Computed values

Crystal & Symmetry & Theory & Remark & E − E(P312 ordering) [meV atom⁻¹] \\
\hline
HfNbSnS6 & P-31m & SCAN+rVV10 & doubtful: it includes the strain energy of another functional's geometry & 10.39 \\
La1 O6 Sb1 Sn1 & P-31c & DFT (PBEsol) & - & -0.248 \\
La1 O6 Pt1 Sb1 & P-31c & r2SCAN meta-GGA & - & -0.105 \\
Ac1 Mn1 O6 Te1 & P-31c & LAK & doubtful: it includes the strain energy of another functional's geometry & -0.531 \\
Ac1 Co1 O6 Ru1 & P-31m & optPBE-vdW & doubtful: it includes the strain energy of another functional's geometry & 45.28 \\
O6 Ru1 Sr1 Te1 & P-31c & HSE06 hybrid DFT & doubtful: it includes the strain energy of another functional's geometry & -0.039 \\
Cs1 Ge1 I6 Sb1 & P-31c & HSE06 hybrid DFT & - & -0.020 \\
YZrSbO6 & P-31c & r2SCAN meta-GGA & - & -3.116 \\
Cl6 Cs1 Mn1 Y1 & P-31m & PBEsol+SOC & doubtful: it includes the strain energy of another functional's geometry & 71.08 \\
MgTlO6Br & P-31m & SCAN & doubtful: it includes the strain energy of another functional's geometry & 366.0 \\
Br6 Ca1 Rb1 Sb1 & P-31c & AM05 & - & -0.381 \\
Co1 Ir1 O6 Pb1 & P-31c & vdW-DF-cx & doubtful: it includes the strain energy of another functional's geometry & 0.129 \\
Ba1 Cu1 I1 O6 & P-31c & r2SCAN meta-GGA & - & -0.209 \\
Ba1 Pt1 S6 Te1 & P-31m & DFT-LDA & doubtful: it includes the strain energy of another functional's geometry & 74.48 \\
Cl6 Cr1 Rb1 V1 & P-31c & HSE06 hybrid DFT & doubtful: it includes the strain energy of another functional's geometry & -0.120 \\
BaIrAlO6 & P-31c & r2SCAN meta-GGA & - & -0.698 \\
Fe1 O6 Ru1 Sr1 & P-31c & B3LYP & doubtful: it includes the strain energy of another functional's geometry & -0.577 \\
Bi1 Cs1 Ge1 I6 & P-31c & r2SCAN meta-GGA & - & -0.006 \\
Bi1 Br6 Cs1 Sn1 & P-31c & HSE06 hybrid DFT & - & -0.178 \\
Ba1 Bi1 O6 Pt1 & P-31c & DFT (PBEsol) & - & -0.873 \\
Bi1 Br6 Ca1 Cs1 & P-31c & WC & doubtful: it includes the strain energy of another functional's geometry & -0.137 \\